Calculated properties

According to DFT-r2SCAN, Ag2AuTe4V [P-42m, no. 111] has a lattice constant a of 6.439 Å, a lattice constant c of 6.165 Å, a density of 6.328 g/cm³, a mean distance to the nearest neighbour of 2.657 Å and a mean distance from Au to its 4 nearest neighbours of 2.685 Å. At the DFT-HSE06 level, CdCu2GeS3Te [Cm, no. 8] shows a lattice constant a of 8.087 Å, a lattice constant b of 8.003 Å, a lattice constant c of 6.718 Å, a density of 5.037 g/cm³, a mean distance to the nearest neighbour of 2.348 Å and a β of the conventional cell of 125.6 °. At the r²SCAN+D3(BJ) level, ClMo6Se15Ta2 [Cm, no. 8] shows a lattice constant a of 11.56 Å, a lattice constant b of 6.675 Å and a lattice constant c of 12.72 Å. According to DFT-r2SCAN, C-site N in BaCF [C2/m, no. 12] (1 in every 8 substituted) has a lattice constant a of 7.722 Å, a lattice constant b of 4.364 Å, a lattice constant c of 7.565 Å, a mean distance from the doped site to its nearest neighbour of 1.194 Å and a change in volume per atom of -1.642 %.